compound, space group, case, theory, remark, result
orthorhombic Bi2ZnSr2, "Ibam, No. 72", "lanthanum on the strontium site, 12.5% La", PBE, -, electronic DOS in a window of about ±0.4 eV centered on the Fermi energy 0.200 states/eV per atom
cubic Ru, "Fm-3m, No. 225", "(001) face, 9.4 Å film", PBEsol, -, mean NN distance 2.607 Å; geometric slab thickness excluding atomic radii 7.372 Å; minimum distance between any two atoms 2.592 Å
tetragonal NiFeN, "P4/mmm, No. 123", "neutral iron antisite on the nickel site, 24-atom cell, from the pure elements", r²SCAN, doubtful: it includes the strain energy of another functional's geometry, E_f 0.3 eV
tetragonal SnBaF4, -, "two-dimensional crystal, 1 layer", PBE0@PBE, -, calculated Eg (direct) 6.382 eV
rhombohedral ScSbSe2Te, "R3m, No. 160", -, PBE+D3(BJ), -, V/N 26 Å^3/atom
tetragonal ZnNiNb3, "I4mm, No. 107", "(110) face, 9.3 Å film", LDA, -, work function Φ 4.4 eV
orthorhombic Hf2SnSiO8, "Imm2, No. 44", -, SevenNet-l3i5 (machine-learned potential), -, E_form -2.7 eV per atom
trigonal CuNiCo, "P3m1, No. 156", "(11-20) face, 6.2 Å film", PBEsol, -, γ_surf 2.5 J m⁻²
rhombohedral Ca2PI, "R-3m, No. 166", "(11-20) face, 17.2 Å film", PBE, -, E_vac − E_CBM 2.5 eV
orthorhombic Sn4Pd, "Ccce, No. 68", -, r²SCAN, -, electronic DOS in a window of about ±0.2 eV centered on the Fermi energy 0.319 states/eV per atom
orthorhombic Rh5Ti3, "Pbam, No. 55", -, PW91, "doubtful: the average over energy may be far from the value at the Fermi level itself, and can even change the other way", electronic DOS in a window of about ±0.4 eV centered on the Fermi energy 0.537 states/eV per atom
hexagonal Sn3Ge3P2N6, "P-6, No. 174", -, MACE-MPA-0 (machine-learned potential), doubtful: the cell and its end members may not have kept one structure, ΔH_mix relative to Sn3Ge3N8 (P-6) and Sn3Ge3P8 (P-6) 105.6 meV per atom
TiTaAl6, Cmmm, "neutral Ta vacancy, 32-atom cell, from the pure elements", PBEsol, -, E_f 2.2 eV
cubic Pd3ZrCu4, "Im-3m, No. 229", -, PET-OMat-S (machine-learned potential), -, E_form -0.1 eV per atom
β-ZrNCl, -, "two-dimensional crystal, 1 layer", PET-MAD-S 1.6+D3(BJ) (machine-learned potential), -, cleaving energy 0.3 J m⁻²
BaSeS, Cc, -, PBE, -, V/N 32 Å^3/atom
In2PSb, P3m1, "(11-20) surface, 8.7 Å film", PET-OMat-S (machine-learned potential), -, γ_surf 0.3 J m⁻²
rhombohedral GeSb2Se2Te2, "R-3m, No. 166", -, LDA, -, electronic DOS in a window of about ±0.2 eV centered on the Fermi energy 0.113 states/eV per atom; polycrystalline shear modulus in the Voigt-Reuss-Hill approximation 32.78 GPa; Young's modulus E in the Hill approximation 82.91 GPa; stiffness matrix element C11 99.78 GPa; stiffness matrix element C12 25.13 GPa; stiffness matrix element C13 49.04 GPa
orthorhombic BiBa2SbO4Cl2, "Amm2, No. 38", -, r²SCAN, -, electron band mass 0.79 m₀
NiCoB2, P21/m, "(001) surface, 5.3 Å film", r²SCAN, -, electronic DOS in a window of about ±0.2 eV centered on the Fermi energy 0.665 states/eV per atom
tetragonal CaRb2H4, "I4/mmm, No. 139", "(001) face, 7.3 Å film", PBEsol, -, ionization potential 3.9 eV
tetragonal ZnMgF4, "I41md, No. 109", -, PBE, doubtful: it includes the strain energy of another functional's geometry, ΔH_mix relative to ZnF2 (P42/mnm) and MgF2 (P42/mnm) 2.185 meV per atom
hexagonal YBe2N2Br, "P-6m2, No. 187", "(11-20) face, 9.4 Å film", PBEsol, "doubtful: the cells may differ in a second way, such as a distortion that only some of them made, so their differences needn't come from the stated change", calculated energy band gap 1.1 eV
rhombohedral SnGe, "R-3m, No. 166", -, LDA, doubtful, electronic DOS in a window of about ±0.2 eV centered on the Fermi energy 0.052 states/eV per atom